Simulation summary

A (10-10)-oriented surface of hexagonal TaW2N3 [P-62m] (d_slab = 17.3 Å) was studied in PBEsol, where its density of states within about 0.2 eV of the Fermi level equals 0.476 states/eV per atom.